CdZn₂SSe₂ (Cm, no. 8), +0.5% uniaxial strain along [100]
functional: Stillinger-Weber (force field)
strain energy: 0.174 meV atom⁻¹
applied uniaxial stress (σ > 0 for tension): 0.481 GPa

Ti₂Nb₂CN₃ (Pmmm, no. 47), +2% biaxial strain in the (100) plane
functional: PBEsol
remark: doubtful: the k-mesh, or the interpolation on it, may be too coarse
density of states within about 0.2 eV of the Fermi energy: 0.403 states/eV per atom